Calculated properties

Task: estimate the r²SCAN on r²SCAN+rVV10 geometries result for a surface Mo atom (bonded to 2 O and 10 Mo, and to N of the adsorbate; 1.0 Å below the adsorbate-free surface's top heavy atom) beside the adsorbed product of the step SiH3(NiPr2) → SiH3* + NiPr2* on Mo(110), with half a layer of O in threefold hollows (2×1) (coverage 0.89 per nm²) (remark: the product may have lower forms).
Answer: ground-state QTAIM charge of Mo 0.88 e and Bader atomic charge q(Mo) in the core-hole final state, hole charge counted 0.41 e

Task: estimate the r²SCAN result for molybdenum interstitial in amorphous TiSi2O6 (+2 charge state, average over supercells) (remark: a learned potential made the glass).
Answer: Bader atomic charge of Mo at the migration starting point 1.88 e, total spin magnetic moment at the initial NEB endpoint 2 μB, shortest interatomic distance to Mo in the initial state of migration 2.00 Å and initial-state strain energy of the glass matrix for migration 4.44 eV

Task: estimate the r²SCAN result for molybdenum interstitial in amorphous ZrSiO4 (charge state +2, ground-state site in each structural model, averaged over models) (remark: a learned potential made the glass).
Answer: Bader charge on the Mo atom 1.56 e and M_tot 3 μB